Formula & Symmetry & System & Functional & Remark & Result \\
\hline
ZnInGaO4 & R3m, no. 160 & Si at the In position (SiIn), ordered host, defect charge +1, carrier scattering of phonons omitted, direction-averaged & HSE06 (partly with r2SCAN force constants) + T-matrix and Boltzmann transport & the same calculation in r2SCAN missed its lab check on dopants that give free carriers; the defect's scattering is probably a little low; the real, disordered material conducts heat much less well & n_defect for a 10% reduction in κL at 300 K 8.1e+19 cm^-3 \\
substrate-free HfO2 film 6 cation layers thick, cut parallel to the (101) plane of the tetragonal P42/nmc crystal & - & indexed with a = 3.6 Å, b = 3.6 Å, c = 5.2 Å, clean slab, 2 Hf replaced by Sm in the middle layers, with 1 O vacancy, per 45 Å² cell & r2SCAN+rVV10 & not checked against measurements; the doped film is only metastable & solution energy (taking up bixbyite Sm2O3 and giving off monoclinic HfO2) -0.147 eV per Sm; abs. change in face-to-face E_vac offset (doped vs. undoped) 0.46 eV \\
ferroelectric HfO2 (space group Pca2_1) doped with aluminum at 12.5% of the cation sites in clusters of neighboring atoms and compensated by vacancies at 3.12% of the oxygen sites & - & stress-free Hf28Al4O62 supercell, uniform polarization switching through the Pbcm phase, oxygen passing through the cation planes & HSE06 on r2SCAN+rVV10 geometries & - & calculated bandgap (at the transition state) 5.3 eV \\
MgO & Fm-3m, no. 225 & interstitial Cr (Cr_i) & DFT-r2SCAN & a lower state may be missing & local magnetic moment on the Cr atom in charge state +1, within its PAW sphere 3.56 Bohr magnetons; local magnetic moment on the Cr atom in charge state 0, within its PAW sphere 3.00 Bohr magnetons \\
the gas-phase dissociation TeCl(OMe)⁻ → TeCl + OCH3⁻ & - & - & ωB97M-V//ωB97X-D3(BJ) & not checked against measurements & fragmentation energy at 0 K 2.63 eV \\
gas-phase dissociative ionization e⁻ + ZrCpCl → ZrCp + Cl⁺ + 2 e⁻ & - & - & CCSD(T)//ωB97X-D3(BJ) & not checked against measurements; a ground state's spin is unsure & thermochemical threshold at 0 K 18.57 eV \\
α-cristobalite SiO2 (101) with a trimethylsiloxy grafting density of 2.4 nm⁻² and a surface OH density of 2.4 nm⁻² & - & surface Si atom (bonded to O and 2 C, and to O of the adsorbate; 1.4 Å below the adsorbate-free surface's top heavy atom) beside reacted acetic acid (turned into C3H7O2 (with CH3 from the slab, on Si)), coverage 0.61 × 10¹⁴ cm⁻² & r2SCAN+rVV10 & one of several forms of this termination; other products may be lower & silicon–oxygen bond length 1.63 Å; minimum Si–C bond length 1.84 Å; longest Si-C bond distance 1.85 Å; d(Si–O_ads) 1.65 Å \\
MoSi2 & I4/mmm, no. 139 & neutral Mo vacancy defect (VMo), element-rich limits at μi = μi(pure element) or where a vacancy formation energy reaches zero, other compounds neglected & optB86b-vdW on r2SCAN geometries & not checked against measurements; may not be converged with the cell's size & formation energy in the Mo-rich limit 3.64 eV; formation energy in the Si-rich limit 2.27 eV \\